K2AgAuO4 (Immm, No. 71) by hybrid DFT (HSE06) → calculated smallest direct gap 3.03 eV
LaOsIrB2 (Fdd2, No. 43) by DFT (r2SCAN) → ρ 11.73 g/cm3, ΔE vs. competing phases -39 meV/atom, cohesive energy E_c 7.03 eV per atom, electronic DOS g(E_F) 0.23 per eV per atom